## the gas-phase reaction Ru(C6H6)(tmm) → Ru(C6H6) + tmm, tmm: trimethylenemethane
a collision-limit estimate on CCSD(T)//PBE0-D3(BJ) with Lindemann falloff results
remark: not checked against measurements; a species has a lower, rearranged form
log10 of the upper limit to the rate constant in s⁻¹ at 300 °C in 100 Pa of N2: -26.9

## the gas-phase reaction ZrI4 → ZrI3 + I
a collision-limit estimate on ωB97M-V//PBE0-D3(BJ) with Lindemann falloff results
remark: not checked against measurements
log10 of the upper limit to the rate constant in s⁻¹ at 300 °C in 100 Pa of N2: -11.6

## the gas-phase reaction Al(CH3)BrCl → Al(CH3)Br + Cl
a collision-limit estimate on r2SCAN-D4//PBE0-D3(BJ) with Lindemann falloff results
remark: not checked against measurements
log10 of the upper limit to the rate constant in s⁻¹ at 300 °C in 100 Pa of N2: -27.6

## the gas-phase reaction Ti(N(CH3)2)2Cl2 → Ti(CH3NCH2)(N(CH3)2)Cl2 + H
a collision-limit estimate on r2SCAN-D4//PBE0-D3(BJ) with Lindemann falloff results
remark: not checked against measurements
log10 of the upper limit to the rate constant in s⁻¹ at 300 °C in 100 Pa of N2: -14.1